compound & space group & case & functional & EA [eV] \\
\hline
zinc-blende Si₀.₅Ge₀.₅ & F4̄3m & (1 1 0) surface, 11.8-Å-thick slab passivated with hydrogen & HSE06@PBE & 3.22 \\
Cd2SSe & R3m & (11-20) surface, 4.3 Å film & HSE06@PBE & 3.69 \\